| Crystal | Case | Functional | Remark | Result |
|---|---|---|---|---|
| [CuF(H$_{2}$O)$_{5}$]⁺(aq) | octahedral, doublet | ωB97M-V/SMD//B3LYP-D4 with no outer waters | - | HOMO energy -10.780 eV; LUMO energy (may be a diffuse state) -0.503 eV; continuum solvation energy -352.8 kJ/mol; dipole moment (about the center of mass) 8.16 D |
| [Cu(CH$_{3}$O$_{3}$S)(H$_{2}$O)$_{5}$]⁺(aq) | octahedral, doublet, ligand bound by 1 sulfuryl O; ligand, in any protonation state: methanesulfonate | ωB97M-V/SMD//B3LYP-D4 with no outer waters | - | HOMO energy -10.704 eV; LUMO energy (may be a diffuse state) -1.060 eV; continuum solvation energy -370.8 kJ/mol; dipole moment (about the center of mass) 15.99 D |
| [CoCl(H$_{2}$O)$_{5}$]⁺(aq) | octahedral, quartet | ωB97M-V/SMD//B3LYP-D4 with no outer waters | - | HOMO energy -9.648 eV; LUMO energy (may be a diffuse state) 0.433 eV; continuum solvation energy -370.1 kJ/mol; dipole moment (about the center of mass) 12.44 D |
| [Si(C$_{2}$H$_{4}$NO$_{2}$)(OH)$_{3}$]⁰(aq) | trigonal bipyramidal, singlet, ligand bound by 1 amine N and 1 carboxyl O; ligand, in any protonation state: glycinate | ωB97M-V/SMD//B3LYP-D4 with no outer waters | - | HOMO energy -10.683 eV; LUMO energy (may be a diffuse state) 0.687 eV; continuum solvation energy -95.1 kJ/mol; dipole moment 6.44 D |
| [Ni(C$_{6}$H$_{5}$N$_{3}$)(H$_{2}$O)$_{5}$]2+ cation in aqueous media | octahedral, triplet, ligand bound by 1 ring N, protonated at ring N; ligand, in any protonation state: benzotriazole | ωB97M-V/SMD//B3LYP-D4 with no outer waters | - | HOMO energy -9.302 eV; LUMO energy (may be a diffuse state) 0.203 eV; continuum solvation energy -815.1 kJ/mol; dipole moment (about the center of mass) 10.68 D |
| [Fe(NH$_{3}$)$_{4}$(H$_{2}$O)$_{2}$]2+ cation in aqueous media | octahedral, quintet | ωB97M-V/SMD//B3LYP-D4 with no outer waters | a species may have a lower form | HOMO energy -8.368 eV; LUMO energy (may be a diffuse state) 0.537 eV; continuum solvation energy -809.3 kJ/mol; dipole moment (about the center of mass) 3.31 D |
| aqueous [ReO3(HO2)(H2O2)(H2O)] | distorted octahedral, singlet, ligand bound by 1 O and 1 OH, protonated at O ×2 and coordinated O; ligand, in any protonation state: peroxide | ωB97M-V/SMD//B3LYP-D4 with no outer waters | - | HOMO energy -10.563 eV; LUMO energy (may be a diffuse state) -0.637 eV; continuum solvation energy -145.7 kJ/mol; dipole moment 10.27 D |
| [ZrF(OH)(H$_{2}$O)$_{6}$]2+ cation in aqueous media | dodecahedral, singlet | ωB97M-V/SMD//B3LYP-D4 with no outer waters | - | HOMO energy -11.446 eV; LUMO energy (may be a diffuse state) 0.324 eV; continuum solvation energy -1019.3 kJ/mol; dipole moment (about the center of mass) 17.99 D |
| monoanion [Ni(OH)$_{3}$(H$_{2}$O)$_{3}$]⁻ in water solution | distorted octahedral, triplet | ωB97M-V/SMD//B3LYP-D4 with no outer waters | - | HOMO energy -8.818 eV; LUMO energy (may be a diffuse state) 0.741 eV; continuum solvation energy -334.9 kJ/mol; dipole moment (about the center of mass) 5.00 D |
| aqueous [FeCl6]³⁻ | octahedral, sextet | ωB97M-V/SMD//B3LYP-D4 with no outer waters | - | HOMO energy -8.646 eV; LUMO energy (may be a diffuse state) -0.406 eV; continuum solvation energy -1484.9 kJ/mol; dipole moment (about the center of mass) 0.01 D |
| [Pt(OH)$_{4}$(H$_{2}$O)$_{2}$]⁰(aq) | octahedral, singlet | ωB97M-V/SMD//B3LYP-D4 with no outer waters | - | HOMO energy -9.927 eV; LUMO energy (may be a diffuse state) 0.267 eV; continuum solvation energy -150.3 kJ/mol; dipole moment 5.08 D |
| [TiF(H$_{2}$O)$_{5}$]³⁺ in aqueous solution | octahedral, singlet | ωB97M-V/SMD//B3LYP-D4 with no outer waters | - | HOMO energy -13.833 eV; LUMO energy (may be a diffuse state) -2.535 eV; continuum solvation energy -2046.1 kJ/mol; dipole moment (about the center of mass) 10.88 D |
| [Ru(HO$_{2}$)$_{2}$(H$_{2}$O)$_{4}$]⁺(aq) | octahedral, doublet, ligand bound by 2 O, protonated at O ×2; ligand, in any protonation state: peroxide | ωB97M-V/SMD//B3LYP-D4 with no outer waters | - | HOMO energy -8.983 eV; LUMO energy (may be a diffuse state) -0.155 eV; continuum solvation energy -391.0 kJ/mol; dipole moment (about the center of mass) 12.80 D |
| monoanion [WO$_{2}$Cl(OH)$_{2}$(H$_{2}$O)]⁻ in water solution | distorted octahedral, singlet | ωB97M-V/SMD//B3LYP-D4 with no outer waters | - | HOMO energy -10.021 eV; LUMO energy (may be a diffuse state) 0.755 eV; continuum solvation energy -284.1 kJ/mol; dipole moment (about the center of mass) 7.29 D |
| aqueous [Fe(C2H5O7P2)(OH)(H2O)3]⁻ | octahedral, sextet, ligand bound by 2 phosphoryl O, protonated at alcohol O and phosphoryl O; ligand, in any protonation state: 1-hydroxyethane-1,1-diphosphonate | ωB97M-V/SMD//B3LYP-D4 with no outer waters | - | HOMO energy -9.520 eV; LUMO energy (may be a diffuse state) -0.657 eV; continuum solvation energy -465.5 kJ/mol; dipole moment (about the center of mass) 20.29 D |
| monoanion [La(OH)$_{4}$(H$_{2}$O)]⁻ in water solution | distorted trigonal bipyramidal, singlet | ωB97M-V/SMD//B3LYP-D4 with no outer waters | - | HOMO energy -9.672 eV; LUMO energy (may be a diffuse state) 0.587 eV; continuum solvation energy -398.2 kJ/mol; dipole moment (about the center of mass) 6.91 D |